formula & symmetry & system & functional & remark & result \\
\hline
2H-MoTe2 & P63/mmc & C on Te's site & hybrid DFT (HSE06) & a further charge may be stable & q_max (stable charge states) 0.00 e; minimum stable charge state -1 e \\
HF-induced Hf–O bond scission in Hf(OH)3-OSi(OH)3 (a cluster representing hafnium silicate) in water & - & 3 further explicit waters, etchant at 1 mol/L, a path on which the metal first binds the new group & LC-ωPBE-D3(BJ)/SMD//B3LYP-D4 & this method missed its lab check; the change with temperature is unreliable; the metal has fewer neighbors than in many solids, so may react far more easily than its film; the metal may hold too few waters; ωB97M-V's barriers on metals are below measured ones; forms with a further bridge, which can be much lower, were left out & log10 of the per-bond transition state theory rate in s⁻¹ at 80 °C in 1 M etchant 3.8 \\
W(110) with adsorbed WO2 & - & - & rev-vdW-DF2 & - & shortest W_ads–W_surf distance 2.56 angstrom; shortest adsorbate-to-substrate O–W bond distance 1.96 angstrom; intra-adsorbate W–O bond length 1.92 angstrom \\
zinc-blende SiGe & F-43m & vacancy of Ge next to a vacancy of Si, an ordered alloy, charge +1, spin 1/2, about Cs symmetry, nucleus: Ge with 3 Si at 2.38 to 2.40 Å, 6.11 Å from the atom with the most spin & hybrid DFT (HSE06) & the isotropic part lacks core polarization & isotropic hyperfine coupling A_iso of the ⁷³Ge nucleus -51.7 MHz; b(⁷³Ge) (hyperfine tensor with A∥ = a + 2b) -9.45 MHz \\
anatase TiO2 & - & (100) film at +3% biaxial strain, space group Imma, the ideal anatase cell's axes & DFT (PBEsol) & not checked against measurements & length of lattice vector a 3.676 angstrom; b 3.883 angstrom; unit cell parameter c 9.839 angstrom; Vf.u. 35.11 Å³ \\
non-crystalline In–Ga–Zn oxide with [In]:[Ga]:[Zn] = 1:2:1 & - & O atom (bonded to 2 In and 1 Ga; 3.98 Å from the defect) at an O vacancy holding one H (charge +1; as H on metal; the missing O was bonded to 1 In and 2 Ga; nearest metals Ga at 1.9 Å, In at 2.0 Å, Ga at 2.9 Å, In at 3.1 Å and Zn at 3.3 Å) & HSE06 on r²SCAN geometries & such values missed their lab check; a learned potential made the glass; includes a lasting rearrangement of the glass; the sign means little, as η is near 1 & ¹⁷O quadrupole coupling C_Q (eQV_zz/h) 5.50 MHz \\
low-density non-crystalline InGaZnO4 (mass density 5.24 g/cm³) & - & In atom (with a share of the trapped electrons; neighbours O at 2.06, 2.09 and 2.25 Å; nearest metal In at 2.76 Å; 2.13 Å from the defect) at an O vacancy holding one H (charge -1; as H on metal; the missing O was bonded to 2 In and 2 Zn; nearest metals In at 1.5 Å, In at 2.1 Å, Zn at 2.5 Å, Zn at 2.6 Å and Ga at 3.9 Å) & LAK ΔSCF on r²SCAN geometries & not checked against measurements; a learned potential made the glass; metals trap two of the electrons, and in HSE06 such forms are almost never as stable as charge +1; without the cell's charged background, about 0.2 eV higher per unit of positive charge & In 3d BE shift vs. mean In BE of the defect-free film 0.19 eV \\
O migration (inward) at NiSi2(111) (Si termination) & - & 2.0 O atoms/nm², from its most stable site up to 2.58 Å deep to that 2.58 to 5.16 Å deep & BEEF-vdW on rescaled rev-vdW-DF2 geometries & not checked against measurements & effective barrier for the overall process, ZPE not included 1.20 eV \\
bare TiN(100) & - & reaction [C6H6N]* + WF6 → F* + [C6H6N]WF5 at a full inhibitor layer of aniline (bound by aniline → C6H6N* + ½ H2; 4.5 per nm²), 1.78 nm² cell & rev-vdW-DF2//r²SCAN+rVV10 & not checked against measurements; from a constrained structure, not a true saddle; other bonds change too; the top may be a constrained point on the way into the layer & ETS − E(separated reactants) 1.48 eV \\
dried amorphous SiO2, with strained, exposed Si and 1.4 free OH per nm² & - & C atom (bonded to 3 H and Si; C-Si 1.86 Å; one of 2 alike) of intact adsorbed SiMe3(OEt), coverage 0.69 per nm² & HSE06 ΔSCF on r²SCAN+rVV10 geometries & its lab check passed, but had no case like this; one small patch, and a learned potential made the glass; the surface is metastable, as it has a lower form & C 1s BE (vs. E_vac of the adsorbate-free surface, one-point calibration to experiment) 290.63 eV \\
clean AlN(11-20) & - & neutral C atom on N's site, 1.07 nm² cell & r²SCAN+rVV10 & its k-points omit Γ, so the gap may be too wide & calculated gap of the thin slab with its surface states (with C in the top atomic layer) 1.91 eV; calculated gap of the thin slab with its surface states (with C in the second atomic layer) 0.95 eV \\
an isolated pair of neutral He and Kr atoms & - & lowest electronic state found, the interaction energy over the bare nuclei's repulsion & scalar-relativistic r²SCAN & this method missed its lab check on noble gases' repulsion below 80 eV & screening function φ(0.07 Å) 0.586; screening function φ(0.1 Å) 0.491; screening function φ(0.125 Å) 0.427; screening function φ(0.15 Å) 0.372; screening function φ(0.2 Å) 0.285; screening function φ(0.25 Å) 0.224 \\
Si22C22O33H66 model of organosilicate glass (SiCOH) with a methyl-to-silicon ratio of 1 & - & one Ar atom, at one cell's bottleneck, centred 1.81 Å from the nearest atom of the undisturbed glass, closest contact Ar to H 2.67 Å & rev-vdW-DF2 on r²SCAN+rVV10 geometries & not checked against measurements; the glass is a bond-switching model; the top is approximate, as no saddle converged & Ea for permeation (highest transition state on the easiest route through the glass vs. the free gas) 0.34 eV; bottleneck energy of the easiest diffusion path through the glass, relative to the most stable site 0.56 eV \\
V-substituted orthorhombic Pca2_1 ZrO2 (V on 12.5% of cation sites) compensated by vacancies on 3.12% of cation sites & - & stress-free, one quasi-random Zr27V4O64 cell & HSE06 on r²SCAN+rVV10 geometries & not checked against measurements & calculated band gap (counting any defect levels) 3.57 eV \\
monoclinic ZrO2 & P21/c & Te on O's site, on the O site with 4 Zr neighbours at a mean 2.21 Å, net spin 0 μB at charge +4 and 1 μB at charge +3 & hybrid DFT (HSE06) & it has rearranged away from the named sites; one charge is never the lowest (negative U); an unsure charge correction; the host also self-traps holes; such barriers missed their lab check, and real ones can be far lower & height of the crossing point above the initial-state minimum in the configuration coordinate diagram, hole capture at q = +3 0.47 eV; Marcus barrier height for hole trapping at the defect with charge +3 0.48 eV \\
regular Hf-O bond near the interface of orthorhombic Hf0.5Zr0.5O2(100) on amorphous SiO2 & - & 0.2 Å into the orthorhombic Hf0.5Zr0.5O2 from interface 1, total charge 0, reaction: Hf-O + H2 → Hf-H + H-O & HISS & one path at one site in one model; not checked against measurements & forward reaction barrier 2.35 eV; barrier height for the reverse reaction 1.92 eV; ΔE = E_final − E_initial 0.43 eV \\
tetragonal PbTiO3 & P4mm & interstitial Ta & DD-RSH-CAM & a lower state may be missing; a less sure level; an unsure finite-size correction; the guest may have taken a host atom's site; this method missed its lab check on levels & photoluminescence linewidth at 300 K for recombination of a valence-band hole with the defect in charge state +4 0.68 eV \\
gaseous RuH⁻ & - & triplet, anion of: ruthenium monohydride & ωB97X-D3(BJ) & - & ZPE 0.105 eV; vibrational constant ωe 1696 cm^-1 \\
t-phase Hf0.5Zr0.5O2 (space group P42/nmc) with 9.38 cation% Ti & - & stress-free, one quasi-random Zr15Hf14Ti3O64 cell & r²SCAN+rVV10 & not checked against measurements & smallest pseudocubic lattice constant 5.043 angstrom; middle pseudocubic lattice parameter 5.065 angstrom; largest pseudocubic lattice parameter 5.219 angstrom \\
a bilayer of α-In2Se3 (fourfold side up) on α-In2Se3 (fourfold side down) in AbBcA BaCcB stacking & - & sites lettered from the bottom, anions in capitals, doped by two symmetric gates, carriers at 300 K, atoms held fixed, steps are vacuum above minus below, each extrapolated to the plane midway between the outermost atoms & r²SCAN+rVV10 & this method missed its lab check & electrostatic potential jump at a sheet electron density of 3×10¹³ cm⁻² 10.4 mV \\
a-Ga-Zn-O (cation ratio Ga:Zn = 2:1) & - & Ga atom (bonded to 4 O; 2.96 Å from the defect) at an O vacancy holding one H (charge +1; as H on metal; the missing O was bonded to 3 Ga; nearest metals Ga at 1.9 Å, Ga at 2.4 Å, Ga at 2.6 Å, Ga at 3.0 Å and Zn at 3.3 Å) & DFT (r2SCAN) & not checked against measurements; a learned potential made the glass; includes a lasting rearrangement of the glass; without the cell's charged background, about 0.2 eV higher per unit of positive charge; with the core hole its sign may differ & initial-state contribution to the Ga 1s binding energy shift from the average over Ga atoms in the defect-free film -0.10 eV; defect-induced initial-state shift in the Ga 1s binding energy of the same atom -0.10 eV \\
gaseous GaMe(OSiH3)⁺ & - & singlet, cation of: methyl(siloxo)gallium & ωB97X-D3(BJ) & - & Ga–C distance 1.902 angstrom; Ga–O distance 1.670 angstrom; C–Ga–O valence angle 180 degrees \\
(010)-oriented 180° domain boundary in polar orthorhombic Hf0.964Y0.018Nb0.018O2, space group Pca2_1 & - & with the tetragonal pattern reversed and the polar layers in register, which is locally Pbca, one random arrangement of 168 sites & r²SCAN+rVV10 & not checked against measurements; its three steps pass no Y & mean barrier for the wall to move one step, held flat (with oxygen crossing the cation plane) 275 mJ/m² \\
aqueous oxidation of the Si-Si bond of SiH3-SiH3 (a cluster model of silicon) by peracetic acid with HF & - & 3 further explicit waters, etchant at 1 mol/L, its parts already together, one-step oxidation & LC-ωPBE-D3(BJ)/SMD//B3LYP-D4 & this method missed its lab check; the change with temperature is unreliable & log10 of the per-bond transition state theory rate in s⁻¹ at 80 °C with 1 M preformed etchant complex -8.5 \\
NH2/NH-terminated β-Si3N4(0001) (6.0 NH2 nm⁻², 6.0 NH nm⁻²) & - & reaction N-AlMeCl* + NH3 → N-AlCl(NH2)* + CH4 (co-reactant's ligand exchange; following N-H* + AlMe2Cl → N-AlMeCl* + CH4; the grafted Al is bonded to one N and two NH2 of the surface), 1.50 nm² cell & ωB97M-V//r²SCAN+rVV10 with a CCSD(T) cluster correction & r2SCAN+rVV10 missed its lab check on barriers & activation energy with respect to the adsorbed reactant 1.61 eV; saddle-point energy relative to the separated reactants 1.22 eV; reverse reaction barrier measured from an intermediate 2.70 eV \\
wurtzite ZnO(10-10) (initially clean) at a coverage of 0.7 HF/nm² & - & 1.34 nm² cell & r²SCAN+rVV10 & - & avg. Bader partial charge, added H on 1 O 0.59 e; d(H-O), mean for added H bonded to 1 O 0.966 angstrom \\
N_O at the 180° domain wall on (010) in polar orthorhombic HfO2 (space group Pca2_1) & - & with the tetragonal pattern kept and the polar layers in register, charge -1, defect at (0.25, 0.75, 0.25) of the non-polar parent's cell, 3-fold O site, one defect per 106 Å² of wall & r²SCAN+rVV10 & - & shortest bond distance around N at the energetically preferred domain-wall site 2.03 angstrom; N Bader charge at the energetically favoured wall site -1.76 e; minimum N bond length in the lower-energy domain 1.99 angstrom; Bader charge of N in its preferred domain -1.70 e \\
BAs & F-43m, cubic & perfect a/2⟨110⟩ edge dislocation with a ⟨110⟩ line on {001}, Burgers vector 1/2⟨110⟩, line along ⟨110⟩, glide plane (001), core structure: 5/7 ring, dipole array with cores 16 Å apart & dielectric-dependent r²SCAN hybrid on r²SCAN geometries & the same calculation in HSE06 missed its lab check; the crystal between the cell's cores is strongly sheared & highest occupied level relative to the bulk VBM, over both cores (bulk band gap 1.9 eV) 0.24 eV; E_LUMO − E_VBM(bulk), lowest over both cores (bulk Eg = 1.9 eV) 1.36 eV \\
wet-chemical Si-Ge bond oxidation in native-oxide-capped SiGe (cluster model Si(OSiH3)2(GeH3)-GeH3) by aqueous HO2⁻ & - & 3 further explicit waters, etchant at 1 mol/L, multistep oxidation & LC-ωPBE-D3(BJ)/SMD//B3LYP-D4 & this method missed its lab check; the change with temperature is unreliable; rough, as its top isn't a saddle; ωB97M-V's barriers for Ge and SiGe are far above those from measured etch rates & log10 of the per-bond transition state theory rate in s⁻¹ at 80 °C in 1 M etchant 6.0 \\
non-crystalline In–Ga–Zn oxide with [In]:[Ga]:[Zn] = 1:1:4 & - & O atom (neighbours Zn at 1.87 Å (which has 4 O), Zn at 2.07 Å (4 O), In at 2.10 Å (5 O), Zn at 2.44 Å (5 O); 3.99 Å from the defect) at an O vacancy (charge 0; the missing O was bonded to 1 Ga and 2 Zn; nearest metals Ga at 1.5 Å, Zn at 1.7 Å, Zn at 1.7 Å, Zn at 3.4 Å and Zn at 3.4 Å) & DFT (r2SCAN) & not checked against measurements; a learned potential made the glass; with the core hole its sign may differ & initial-state contribution to the O 1s binding energy shift from the average over O atoms in the defect-free film -0.37 eV; defect-induced initial-state shift in the O 1s binding energy of the same atom 0.25 eV \\
(100) ScF3 at the fivefold site & - & ligand transfer F* + AlCl(CH3)2 → Cl* + AlF(CH3)2, which hands Cl to a top Sc atom (originally bonded to 5 F), 1.62 nm² cell & r²SCAN+rVV10 & this method missed its lab check on barriers; a lower path may exist; no saddle was found & reaction barrier with respect to the adsorbed reactant 2.17 eV \\
short-circuited Mo(110)/wurtzite AlN(0001)/Mo(110) capacitor & - & 8 cation planes thick, bcc Mo strained to fit the film, abrupt single-domain model & TASK on r²SCAN+rVV10 geometries & the same calculation in r2SCAN+rVV10 missed its lab check; includes any change in the interface's bonding & Φn(P away from electrode) − Φn(P toward electrode) -0.67 eV \\